Computed values

Sn interface diffusion at the Cu(111) ∥ α-Al2O3(0001) CSL interface (Al-terminated), surface cell ratio 13:4, misorientation 13.9°, ε1 = -4.2% and ε2 = -4.2% in Al2O3 by DFT-PBEsol (remark: the same calculation in r2SCAN missed its lab check; an idealized interface; metastable, as the host can rebuild around the defect; the cell's two interfaces act on each other across the thin layer) => energy of the Sn interstitial or interstitialcy above the most stable state of Sn there 0.92 eV